{"compound": "Al₂SnTe", "space_group": "No. 122", "method": "SevenNet-0 (machine-learned potential)", "softest optical mode frequency at q = 0 (negative if unstable) [1/cm]": 60.86}
{"compound": "Sr₂Ag₂MgO₂Se₂", "space_group": "No. 139", "method": "DFT (PBEsol)", "softest optical mode frequency at q = 0 (negative if unstable) [1/cm]": 50.32}
{"compound": "SrPdO₃", "space_group": "No. 194", "method": "DFT (PBEsol)", "softest optical mode frequency at q = 0 (negative if unstable) [1/cm]": -75.41, "one-third of the trace of the high-frequency dielectric tensor": 5.996, "polarization-averaged long-wavelength refractive index": 2.449}
{"compound": "Ti₂InTe₄", "space_group": "No. 10", "method": "MACE-MPA-0 (machine-learned potential)", "softest optical mode frequency at q = 0 (negative if unstable) [1/cm]": 22.41}
{"compound": "Co2NiAl", "space_group": "P4/mmm", "method": "MACE-MPA-0 (machine-learned potential)", "softest optical mode frequency at q = 0 (negative if unstable) [1/cm]": 134.1}
{"compound": "MgAu₅Zn₂", "space_group": "No. 139", "method": "DFT (PBEsol)", "softest optical mode frequency at q = 0 (negative if unstable) [1/cm]": 60.82}
{"compound": "C₂H₂BClF₃N", "space_group": "No. 2", "method": "r2SCAN+D3(BJ)", "softest optical mode frequency at q = 0 (negative if unstable) [1/cm]": 39.09}
{"compound": "Al₇P₂N₃Sb₂", "space_group": "No. 8", "method": "PET-MAD-S 1.6 (machine-learned potential)", "softest optical mode frequency at q = 0 (negative if unstable) [1/cm]": 65.42}
{"compound": "AlB2-type CrB₂", "space_group": "No. 191", "method": "DFT (r2SCAN)", "remark": "doubtful", "softest optical mode frequency at q = 0 (negative if unstable) [1/cm]": 426.0}
{"compound": "Nb2Fe2In", "space_group": "P4/mbm", "method": "MACE-MPA-0 (machine-learned potential)", "softest optical mode frequency at q = 0 (negative if unstable) [1/cm]": 66.54}
{"compound": "Pd₄Ni₃Sn₂", "space_group": "No. 12", "method": "PET-OMat-S (machine-learned potential)", "softest optical mode frequency at q = 0 (negative if unstable) [1/cm]": 66.35}
{"compound": "TiMoCo₁₀", "space_group": "No. 148", "method": "EAM (force field)", "softest optical mode frequency at q = 0 (negative if unstable) [1/cm]": 76.57}
{"compound": "Li6Bi2SC4O16", "space_group": "Fd-3", "method": "DFT (PBEsol)", "softest optical mode frequency at q = 0 (negative if unstable) [1/cm]": -123.3}
{"compound": "LuGaO₃", "space_group": "No. 74", "method": "SevenNet-0+D3(BJ) (machine-learned potential)", "softest optical mode frequency at q = 0 (negative if unstable) [1/cm]": -110.7}
{"compound": "Rb₄BeAsP", "space_group": "No. 160", "method": "DFT (PBEsol)", "softest optical mode frequency at q = 0 (negative if unstable) [1/cm]": 38.27}
{"compound": "MgHgS2", "space_group": "P3m1", "method": "DFT (LDA)", "softest optical mode frequency at q = 0 (negative if unstable) [1/cm]": 38.88}
{"compound": "LaLuO3", "space_group": "P3m1", "method": "SevenNet-0 (machine-learned potential)", "softest optical mode frequency at q = 0 (negative if unstable) [1/cm]": 88.93}
{"compound": "RuP₄", "space_group": "No. 20", "method": "DFT (PBEsol)", "softest optical mode frequency at q = 0 (negative if unstable) [1/cm]": 145.9, "one-third of the trace of the high-frequency dielectric tensor": 18.73, "polarization-averaged long-wavelength refractive index": 4.328}
{"compound": "Hf₂MoPt", "space_group": "No. 123", "method": "BEEF-vdW", "softest optical mode frequency at q = 0 (negative if unstable) [1/cm]": 82.27}
{"compound": "CsKMgPb", "space_group": "No. 38", "method": "PET-OMAD-S (machine-learned potential)", "softest optical mode frequency at q = 0 (negative if unstable) [1/cm]": 32.45}
{"compound": "Cu₂AuAl", "space_group": "No. 123", "method": "PET-OMAD-S (machine-learned potential)", "softest optical mode frequency at q = 0 (negative if unstable) [1/cm]": 130.1}
{"compound": "C₃₁H₁₆Br₂N₉", "space_group": "No. 2", "system": "at 1.5 GPa", "method": "r2SCAN+D3(BJ)", "softest optical mode frequency at q = 0 (negative if unstable) [1/cm]": 19.00}
{"compound": "Sr₃FeNb₂O₉", "space_group": "No. 164", "method": "PET-OMat-S (machine-learned potential)", "softest optical mode frequency at q = 0 (negative if unstable) [1/cm]": -43.99}
{"compound": "MnCoZrSi₂", "space_group": "No. 119", "method": "MACE-MPA-0 (machine-learned potential)", "softest optical mode frequency at q = 0 (negative if unstable) [1/cm]": 144.9}
{"compound": "MoAgPt", "space_group": "No. 65", "method": "hybrid DFT (HSE06)", "softest optical mode frequency at q = 0 (negative if unstable) [1/cm]": -114.7}
{"compound": "TiScBr₆", "space_group": "No. 148", "method": "SevenNet-l3i5 (machine-learned potential)", "softest optical mode frequency at q = 0 (negative if unstable) [1/cm]": 57.27}
{"compound": "Li₃WO₃H₃", "space_group": "No. 146", "method": "vdW-DF", "softest optical mode frequency at q = 0 (negative if unstable) [1/cm]": 161.0}
{"compound": "CsBe₂I₅", "space_group": "No. 5", "method": "PET-OMat-S (machine-learned potential)", "softest optical mode frequency at q = 0 (negative if unstable) [1/cm]": 26.71}
{"compound": "Cd₄SSe₂Te", "space_group": "No. 121", "method": "DFT (PBEsol)", "softest optical mode frequency at q = 0 (negative if unstable) [1/cm]": 40.52}
{"compound": "MgMnIrPt", "space_group": "No. 216", "method": "MACE-MPA-0 (machine-learned potential)", "remark": "not the ground state", "softest optical mode frequency at q = 0 (negative if unstable) [1/cm]": 135.9}
{"compound": "FePd₂Ni₆", "space_group": "No. 12", "method": "EAM (force field)", "softest optical mode frequency at q = 0 (negative if unstable) [1/cm]": 121.4}
{"compound": "Ti6Ga2C", "space_group": "Fm-3m", "method": "PET-OMat-S (machine-learned potential)", "softest optical mode frequency at q = 0 (negative if unstable) [1/cm]": 121.6}